Compound, Space group, Method, Result
Ca2AuN, R-3m, r²SCAN, average volume of calcium atoms by Bader partitioning 13.2 Å3; average volume of gold atoms by Bader partitioning 33.7 Å3; average volume of nitrogen atoms by Bader partitioning 20.6 Å3
Na2CaPbCl6, R3, r²SCAN+rVV10, average volume of sodium atoms by Bader partitioning 9.1 Å3; average volume of calcium atoms by Bader partitioning 13.4 Å3; average volume of lead atoms by Bader partitioning 24.6 Å3; average volume of chlorine atoms by Bader partitioning 34.7 Å3
RbNaAs2O6, C2/c, r²SCAN, average volume of rubidium atoms by Bader partitioning 24.2 Å3; average volume of sodium atoms by Bader partitioning 10.2 Å3; average volume of arsenic atoms by Bader partitioning 8.7 Å3; average volume of oxygen atoms by Bader partitioning 18.5 Å3
HfZrIr2Sb2, Pm, r²SCAN, average volume of hafnium atoms by Bader partitioning 14.3 Å3; average volume of zirconium atoms by Bader partitioning 14.3 Å3; average volume of iridium atoms by Bader partitioning 24.9 Å3; average volume of antimony atoms by Bader partitioning 23.7 Å3
CsCl-type scandium monoantimonide, -, r²SCAN, average volume of scandium atoms by Bader partitioning 13.0 Å3; average volume of antimony atoms by Bader partitioning 34.5 Å3
Tl2Ni2TeO6, C2/m, r²SCAN+U, average volume of thallium atoms by Bader partitioning 25.4 Å3; average volume of nickel atoms by Bader partitioning 9.2 Å3; average volume of tellurium atoms by Bader partitioning 8.8 Å3; average volume of oxygen atoms by Bader partitioning 13.2 Å3
La3SbO7, P-1, r²SCAN, average volume of lanthanum atoms by Bader partitioning 18.7 Å3; average volume of antimony atoms by Bader partitioning 9.4 Å3; average volume of oxygen atoms by Bader partitioning 14.7 Å3
MgPd6Bi, P4/mmm, r²SCAN, average volume of magnesium atoms by Bader partitioning 5.5 Å3; average volume of palladium atoms by Bader partitioning 17.7 Å3; average volume of bismuth atoms by Bader partitioning 17.9 Å3
Sc3GaO, C2/m, r²SCAN, average volume of scandium atoms by Bader partitioning 14.0 Å3; average volume of gallium atoms by Bader partitioning 33.2 Å3; average volume of oxygen atoms by Bader partitioning 12.7 Å3
GdI4, C2/m, r²SCAN+rVV10, average volume of gadolinium atoms by Bader partitioning 18.2 Å3; average volume of iodine atoms by Bader partitioning 50.9 Å3
Sr4LaAg5, P4/mmm, r²SCAN, average volume of strontium atoms by Bader partitioning 21.5 Å3; average volume of lanthanum atoms by Bader partitioning 24.8 Å3; average volume of silver atoms by Bader partitioning 36.3 Å3
MnPd2Ag, P4/mmm, r²SCAN, average volume of manganese atoms by Bader partitioning 11.0 Å3; average volume of palladium atoms by Bader partitioning 17.3 Å3; average volume of silver atoms by Bader partitioning 16.1 Å3
TaFeNiAl, F-43m, r²SCAN, average volume of tantalum atoms by Bader partitioning 14.1 Å3; average volume of iron atoms by Bader partitioning 16.0 Å3; average volume of nickel atoms by Bader partitioning 15.5 Å3; average volume of aluminum atoms by Bader partitioning 7.1 Å3
Sr2Cu2Ga3, C2/m, r²SCAN, average volume of strontium atoms by Bader partitioning 20.5 Å3; average volume of copper atoms by Bader partitioning 18.8 Å3; average volume of gallium atoms by Bader partitioning 22.9 Å3
BaTbMn2O6, Cmmm, r²SCAN+U, average volume of barium atoms by Bader partitioning 20.1 Å3; average volume of terbium atoms by Bader partitioning 13.5 Å3; average volume of manganese atoms by Bader partitioning 7.0 Å3; average volume of oxygen atoms by Bader partitioning 11.3 Å3
CrRh5Pt6, Immm, r²SCAN, average volume of chromium atoms by Bader partitioning 9.3 Å3; average volume of rhodium atoms by Bader partitioning 13.7 Å3; average volume of platinum atoms by Bader partitioning 16.0 Å3
Sr3Ca5Mn4Fe4O24, Cm, r²SCAN+U, average volume of strontium atoms by Bader partitioning 14.6 Å3; average volume of calcium atoms by Bader partitioning 11.3 Å3; average volume of manganese atoms by Bader partitioning 6.6 Å3; average volume of iron atoms by Bader partitioning 6.6 Å3; average volume of oxygen atoms by Bader partitioning 11.7 Å3
Ca2LaNbO6, Pc, r²SCAN, average volume of calcium atoms by Bader partitioning 11.7 Å3; average volume of lanthanum atoms by Bader partitioning 18.3 Å3; average volume of niobium atoms by Bader partitioning 8.8 Å3; average volume of oxygen atoms by Bader partitioning 14.3 Å3
Li2GaBO4, I-4, r²SCAN, average volume of lithium atoms by Bader partitioning 3.0 Å3; average volume of gallium atoms by Bader partitioning 8.6 Å3; average volume of boron atoms by Bader partitioning 1.2 Å3; average volume of oxygen atoms by Bader partitioning 13.8 Å3
Zn2In2F7, C2/m, r²SCAN, average volume of zinc atoms by Bader partitioning 9.2 Å3; average volume of indium atoms by Bader partitioning 18.9 Å3; average volume of fluorine atoms by Bader partitioning 13.1 Å3
apatite-type Pb5V3O12F, -, r²SCAN, average volume of lead atoms by Bader partitioning 21.5 Å3; average volume of vanadium atoms by Bader partitioning 7.5 Å3; average volume of oxygen atoms by Bader partitioning 15.5 Å3; average volume of fluorine atoms by Bader partitioning 18.3 Å3
Ta6Ni16Ge7, Fm-3m, r²SCAN, average volume of tantalum atoms by Bader partitioning 14.7 Å3; average volume of nickel atoms by Bader partitioning 11.6 Å3; average volume of germanium atoms by Bader partitioning 12.7 Å3
Ba3WO5I2, Cmcm, r²SCAN, average volume of barium atoms by Bader partitioning 26.6 Å3; average volume of tungsten atoms by Bader partitioning 10.3 Å3; average volume of oxygen atoms by Bader partitioning 16.5 Å3; average volume of iodine atoms by Bader partitioning 47.9 Å3
TiPdZnIn, F-43m, r²SCAN, average volume of titanium atoms by Bader partitioning 11.2 Å3; average volume of palladium atoms by Bader partitioning 20.6 Å3; average volume of zinc atoms by Bader partitioning 15.7 Å3; average volume of indium atoms by Bader partitioning 17.9 Å3
YAgAs2, I4/mmm, r²SCAN, average volume of yttrium atoms by Bader partitioning 15.3 Å3; average volume of silver atoms by Bader partitioning 17.8 Å3; average volume of arsenic atoms by Bader partitioning 24.6 Å3
Ga2TeSeS, Cc, r²SCAN+rVV10, average volume of gallium atoms by Bader partitioning 15.1 Å3; average volume of tellurium atoms by Bader partitioning 38.0 Å3; average volume of selenium atoms by Bader partitioning 32.0 Å3; average volume of sulfur atoms by Bader partitioning 31.5 Å3
YPdSb2, P4/nmm, r²SCAN, average volume of yttrium atoms by Bader partitioning 16.2 Å3; average volume of palladium atoms by Bader partitioning 19.7 Å3; average volume of antimony atoms by Bader partitioning 29.1 Å3
CsAgFe2Br8, P-3, r²SCAN+U+rVV10, average volume of cesium atoms by Bader partitioning 38.8 Å3; average volume of silver atoms by Bader partitioning 19.5 Å3; average volume of iron atoms by Bader partitioning 12.6 Å3; average volume of bromine atoms by Bader partitioning 36.6 Å3
Zr4MnRu3, P4/mmm, r²SCAN, average volume of zirconium atoms by Bader partitioning 14.0 Å3; average volume of manganese atoms by Bader partitioning 19.3 Å3; average volume of ruthenium atoms by Bader partitioning 21.8 Å3
WMn2Pt9, P4/mmm, r²SCAN, average volume of tungsten atoms by Bader partitioning 12.4 Å3; average volume of manganese atoms by Bader partitioning 9.8 Å3; average volume of platinum atoms by Bader partitioning 16.6 Å3
Sn3As, Pmm2, r²SCAN+rVV10, average volume of tin atoms by Bader partitioning 26.1 Å3; average volume of arsenic atoms by Bader partitioning 27.5 Å3
Zr3Nb2Sn3, P63/mcm, r²SCAN, average volume of zirconium atoms by Bader partitioning 18.6 Å3; average volume of niobium atoms by Bader partitioning 17.6 Å3; average volume of tin atoms by Bader partitioning 26.7 Å3